{"compound": "C16H14Cl2N4OZn", "space_group": "P-1", "method": "r2SCAN+rVV10", "absolute value of the nuclear quadrupole coupling constant of oxygen [MHz]": 11.1, "highest O NQR frequency [MHz]": 3.08}
{"compound": "CsKInCl3", "space_group": "C2/m", "method": "r2SCAN+rVV10", "absolute value of the nuclear quadrupole coupling constant of potassium [MHz]": 1.66, "highest K NQR frequency [MHz]": 0.871, "zz component of the In electric-field-gradient tensor in its principal axis system [×10²¹ V/m²]": -5.39, "EFG asymmetry parameter η at the In site": 0.86, "absolute value of the nuclear quadrupole coupling constant of indium [MHz]": 101, "highest In NQR frequency [MHz]": 15.7}
{"compound": "CsRbAl2Br8", "space_group": "R-3", "method": "r2SCAN+rVV10", "absolute value of the nuclear quadrupole coupling constant of rubidium [MHz]": 0.773, "highest Rb NQR frequency [MHz]": 0.387, "zz component of the Al electric-field-gradient tensor in its principal axis system [×10²¹ V/m²]": -0.25, "EFG asymmetry parameter η at the Al site": 0.00, "absolute value of the nuclear quadrupole coupling constant of aluminum [MHz]": 0.883, "highest Al NQR frequency [MHz]": 0.265}
{"compound": "MgNiF5", "space_group": "P21/c", "method": "r2SCAN+U", "absolute value of the nuclear quadrupole coupling constant of nickel [MHz]": 41.6, "highest Ni NQR frequency [MHz]": 20.8}
{"compound": "CaNi4Ga4", "space_group": "P4_2/nmc", "method": "r2SCAN meta-GGA", "absolute value of the nuclear quadrupole coupling constant of nickel [MHz]": 4.60, "highest Ni NQR frequency [MHz]": 2.30, "zz component of the Ga electric-field-gradient tensor in its principal axis system [×10²¹ V/m²]": -8.57, "EFG asymmetry parameter η at the Ga site": 0.40, "absolute value of the nuclear quadrupole coupling constant of gallium [MHz]": 35.4, "highest Ga NQR frequency [MHz]": 18.2}
{"compound": "HgZnS2", "space_group": "I-42d", "method": "r2SCAN meta-GGA", "absolute value of the nuclear quadrupole coupling constant of sulfur [MHz]": 3.15, "highest S NQR frequency [MHz]": 1.61}
{"compound": "Ru2PdAl3", "space_group": "Cmmm", "method": "r2SCAN meta-GGA", "absolute value of the nuclear quadrupole coupling constant of palladium [MHz]": 123, "highest Pd NQR frequency [MHz]": 36.7}
{"compound": "Ta3Al2N", "space_group": "P4_132", "method": "r2SCAN meta-GGA", "absolute value of the nuclear quadrupole coupling constant of aluminum [MHz]": 3.55, "highest Al NQR frequency [MHz]": 1.06, "zz component of the N electric-field-gradient tensor in its principal axis system [×10²¹ V/m²]": -0.69, "EFG asymmetry parameter η at the N site": 0.00, "absolute value of the nuclear quadrupole coupling constant of nitrogen [MHz]": 0.339, "highest N NQR frequency [MHz]": 0.254}
{"compound": "Sr2Pt2GaAl", "space_group": "Ibam", "method": "r2SCAN meta-GGA", "absolute value of the nuclear quadrupole coupling constant of gallium [MHz]": 7.81, "highest Ga NQR frequency [MHz]": 4.47, "zz component of the Al electric-field-gradient tensor in its principal axis system [×10²¹ V/m²]": 0.61, "EFG asymmetry parameter η at the Al site": 0.52, "absolute value of the nuclear quadrupole coupling constant of aluminum [MHz]": 2.16, "highest Al NQR frequency [MHz]": 0.618}
{"compound": "Rb2LiAsO4", "space_group": "Cmc2_1", "method": "r2SCAN meta-GGA", "absolute value of the nuclear quadrupole coupling constant of arsenic [MHz]": 12.3, "highest As NQR frequency [MHz]": 6.49}
{"compound": "Ca3In2Ga", "space_group": "P-3m1", "method": "r2SCAN meta-GGA", "absolute value of the nuclear quadrupole coupling constant of gallium [MHz]": 3.11, "highest Ga NQR frequency [MHz]": 1.56}
{"compound": "C13H14BrNO", "space_group": "P21", "method": "r2SCAN+rVV10", "absolute value of the nuclear quadrupole coupling constant of nitrogen [MHz]": 3.80, "highest N NQR frequency [MHz]": 2.97, "zz component of the Br electric-field-gradient tensor in its principal axis system [×10²¹ V/m²]": 73.0, "EFG asymmetry parameter η at the Br site": 0.06, "absolute value of the nuclear quadrupole coupling constant of bromine [MHz]": 545, "highest Br NQR frequency [MHz]": 273}